Computed values

Within rVV10, RhCo (space group P6̄m2) (+1.5% biaxial strain in the (11-20) plane) is found to have a density of states at the Fermi energy of 1.107 states/eV per atom, a ⟨vF⟩ of 3.576 10⁵ m/s, a spin polarization ratio near the Fermi energy of -33.11 %, a largest on-site spin moment of 1.947 μ_B, a strain-induced change in total energy of 7.033 meV atom⁻¹ and an avg. in-plane stress (+ = tension) of 5.887 GPa. ZrTi₆N₇ (space group R3̄m) (-0.75% uniaxial strain along [1-100]) was studied in PBE, where its volume equals 10 Å^3/atom. La2InAl2Sb (space group Imm2) (-3% biaxial strain in the (001) plane, other dimensions held) was studied in PET-OMat-S (machine-learned potential), where its strain-induced change in total energy equals 20.34 meV atom⁻¹ and its avg. in-plane stress (+ = tension) equals -4.339 GPa. Within BLYP, ζ-niobia (-1.5% uniaxial strain along [100]) is found to have a calculated direct band gap of 2.861 eV. When unstrained Nb2O5 (orthorhombic, Pbam) is measured, the band gap is 3.5 eV. CdGeSi₂O₇ (space group C2) (on the lattice of CdSnSi2O7) was studied in revPBE, where its calculated direct band gap equals 1.499 eV. Within PBEsol, a freestanding sheet of Ga₄Te₂SeS (-1% uniaxial strain along a shortest lattice vector) is found to have a resulting in-plane strain in the transverse direction of 0.222 %. Within PET-MAD-S 1.6 (machine-learned potential), In₃Al₃N₅P (space group P3m1) is found to have a GH of 56.95 GPa, an aggregate Young's modulus Y (VRH) of 150.7 GPa, an elastic stiffness c11 of 219.9 GPa, an elastic stiffness c12 of 99.23 GPa, an elastic stiffness c13 of 92.61 GPa and an elastic stiffness c33 of 276.1 GPa. TaWCo (space group P3m1) was studied in EAM (force field) (remark: without LO-TO splitting), where its top zone-centre optical mode equals 230 cm⁻¹.